First-principles data

Calculations on a neutral As vacancy (next to 2 Hf, 3 La and 1 Zn) in LaZnHfAs3 [P21/m] (24-atom cell, from the pure elements) with r²SCAN yield an E_form of 2.6 eV. With PBEsol, we obtain for a neutral Sc vacancy (5-fold site) in Sc10As3Se3 [P31m] (48-atom cell, from the pure elements) an E_form of 1.7 eV.